Simulation summary

## Ga$_5$N$_2$P$_3$ (100) in Imm2, 7.1 Å thin film
MACE-MPA-0 (machine-learned potential) results
surface energy: 0.6 J/m²